Simulation summary

[r2SCAN+rVV10] SnZnO2 (space group P4mm): formation energy = -1.31 eV/atom
[r2SCAN+D3(BJ)] Ga7PAs6 (space group R3): formation energy = -0.46 eV/atom
[PET-OMat-S+D3(BJ) (machine-learned potential)] BiSbS2 (space group P3m1): formation energy = -0.35 eV/atom
[PBE+D4] Al3In3P3Sb2As (space group Aem2) (remark: doubtful: it includes the strain energy of another functional's geometry): formation energy = -0.24 eV/atom